DFT results

Ba2PdPt3Ga4 (P-4m2) was studied in r2SCAN, where its imaginary dielectric function ε_2 (interband only) at 3 eV equals 8.3 and its imaginary dielectric function ε_2 (interband only) at 5 eV equals 5.4.
LaY2Ge4 (Immm) was studied in r2SCAN, where its imaginary dielectric function ε_2 (interband only) at 3 eV equals 15 and its imaginary dielectric function ε_2 (interband only) at 5 eV equals 9.0.
Within r2SCAN, Pd8In2Se (P4/mmm) is found to have an imaginary dielectric function ε_2 (interband only) at 3 eV of 9.7 and an imaginary dielectric function ε_2 (interband only) at 5 eV of 5.5.
Within r²SCAN+rVV10, ZnScTe (R-3m) is found to have an imaginary dielectric function ε_2 (interband only) at 0.5 eV of 0.82, an imaginary dielectric function ε_2 (interband only) at 0.75 eV of 2.4, an imaginary dielectric function ε_2 (interband only) at 1 eV of 6.6, an imaginary dielectric function ε_2 (interband only) at 1.25 eV of 12, an imaginary dielectric function ε_2 (interband only) at 1.5 eV of 8.8 and an imaginary dielectric function ε_2 (interband only) at 2 eV of 8.1.
Mg6Ir2Au (P-3m1) was studied in r2SCAN, where its imaginary dielectric function ε_2 (interband only) at 0.5 eV equals 57, its imaginary dielectric function ε_2 (interband only) at 0.75 eV equals 65, its imaginary dielectric function ε_2 (interband only) at 1 eV equals 42, its imaginary dielectric function ε_2 (interband only) at 1.25 eV equals 25, its imaginary dielectric function ε_2 (interband only) at 1.5 eV equals 17 and its imaginary dielectric function ε_2 (interband only) at 2 eV equals 15.
CeRh3B (Pm-3m) was studied in r2SCAN, where its imaginary dielectric function ε_2 (interband only) at 3 eV equals 25 and its imaginary dielectric function ε_2 (interband only) at 5 eV equals 12.
Within r2SCAN, ScMo2 (P63/mmc) is found to have an imaginary dielectric function ε_2 (interband only) at 0.5 eV of 102, an imaginary dielectric function ε_2 (interband only) at 0.75 eV of 57, an imaginary dielectric function ε_2 (interband only) at 1 eV of 47, an imaginary dielectric function ε_2 (interband only) at 1.25 eV of 45, an imaginary dielectric function ε_2 (interband only) at 1.5 eV of 39 and an imaginary dielectric function ε_2 (interband only) at 2 eV of 24.
La2Mg7 (R-3m) was studied in r2SCAN, where its imaginary dielectric function ε_2 (interband only) at 3 eV equals 9.9 and its imaginary dielectric function ε_2 (interband only) at 5 eV equals 2.7.